Calculated properties

HSE06 on r2SCAN geometries predicts that a Zn atom (neighbours O at 1.82, 1.87 and 2.02 Å; nearest metal Ga at 2.86 Å; 2.08 Å from the defect) at an O vacancy with one H 2.4 Å away (charge 0; as H on metal; the missing O was bonded to 1 Ga and 3 Zn; the metals nearest to the vacant site are Ga at 1.7 Å, Zn at 2.1 Å, Zn at 2.1 Å, Zn at 2.5 Å and Ga at 3.2 Å) in amorphous Ga-Zn mixed oxide with a molar Ga-to-Zn ratio of 1:5 (remark: not checked against measurements; a learned potential made the glass; the isotropic part lacks core polarization; this form is never the stable one in HSE06) has an isotropic ⁶⁷Zn hyperfine coupling constant of -6.1 MHz, a ⁶⁷Zn hyperfine principal value (smallest in magnitude) of -0.3 MHz, a principal ⁶⁷Zn HFCC (middle in magnitude) of -7.4 MHz and a principal ⁶⁷Zn HFCC (largest in magnitude) of -10.8 MHz. DFT (r2SCAN) gives a Zn atom (neighbours O at 1.95, 1.97, 2.00 and 2.12 Å; nearest metal Zn at 2.82 Å; 4.72 Å from the defect) at an O vacancy holding one H (charge 0; as H on metal; the missing O was bonded to 1 In, 2 Ga and 1 Zn; nearest metals Zn at 1.7 Å, Ga at 1.9 Å, Ga at 2.3 Å, In at 2.7 Å and Ga at 3.2 Å) in In-Ga-Zn oxide (amorphous, 1:3:6 metal atomic ratio) (remark: not checked against measurements; a learned potential made the glass; it may ionize in a larger cell; the isotropic part lacks core polarization; this form is never the stable one in HSE06) an isotropic ⁶⁷Zn hyperfine coupling constant of 35.3 MHz, a ⁶⁷Zn hyperfine principal value (smallest in magnitude) of 30.0 MHz, a principal ⁶⁷Zn HFCC (middle in magnitude) of 32.3 MHz and a principal ⁶⁷Zn HFCC (largest in magnitude) of 43.5 MHz.